- the (0001) surface of wurtzite (P63mc) ZnO, with water at a chemical potential of -1.5 eV from a free molecule's energy at 0 K, lowest termination found, mean of both sides, with OH⁻ added on the polarization's positive face and H⁺ added on its negative one: r2SCAN+rVV10 (remark: this method missed its lab check) E_surf 1.28 J/m2